Calculated properties

formula & space group & case & method & result \\
\hline
Ir$_2$NiO$_6$ & P4$_2$/mnm & - & HISS & calculated energy gap 0.00 eV \\
WAl$_5$ & P6$_3$22 & - & DFT-LDA & average DOS within approximately ±0.4 eV of the Fermi level 0.197 states/eV per atom \\
BaAgCrTe$_3$ & P2$_1$/m & (001)-oriented surface, 9.5 Å thick film & WC & maximum local spin moment 3.558 μ_B \\
Co$_{19}$PdB$_8$P$_4$ & C2/m & - & DFT (r2SCAN) & average DOS within approximately ±0.4 eV of the Fermi level 0.557 states/eV per atom; DOS spin polarization near E$_F$ -37.86 %; maximum local spin moment 1.339 μ_B \\
Ag$_3$MnF$_7$ & - & (010) film, around 11 Å in thickness, indices relative to the ordered structure's axes, outermost Ag exchanged for Na & DFT (r2SCAN) & E$_{vac}$ − E$_{VBM}$ 5.68 eV \\
Si27PC4 & P1 & middle pair & DFT (r2SCAN) & average DOS within approximately ±0.4 eV of the Fermi level 0.120 states/eV per atom; pair interaction energy (negative = attractive) 0.379 eV \\
ZrTi5C6 & C2/m & N substituting for C (site 1 of 2), 1 in 18 & DFT (r2SCAN) & energy of substitution -2.20 eV \\
Co3Pt2Al & P4/mmm & (101) surface, 10.4 Å film & hybrid DFT (HSE06) & net magnetic moment μ 1.06 μB per atom \\